Compound, Space group, Method, Theoretical largest gap near EF [eV], Theoretical HOMO-LUMO energy gap ΔEHL [eV]
ordered In0.4Ga0.2Al0.4P, "Cm, #8", HSE06@PBE, 1.939, 1.939